Computed values

Compound; Space group; Method; Volume [Å³/atom]
In2LiK5NHS5; P1; r2SCAN+rVV10; 25.3